## reduced-density amorphous InGaZnO₄ (ρ = 4.75 g cm⁻³), Zn atom (bonded to 4 O and 1 H; to 5 O without the defect; 1.68 Å from the defect) at an O vacancy holding one H (charge +1; as H on metal; the missing O was bonded to 1 In, 1 Ga and 2 Zn; nearest metals Zn at 1.7 Å, Zn at 1.9 Å, Ga at 2.2 Å, In at 2.5 Å and Zn at 3.1 Å)
LAK on r2SCAN geometries results
remark: such values missed their lab check; a learned potential made the glass
electric quadrupole interaction constant C_Q(⁶⁷Zn): 17.6 MHz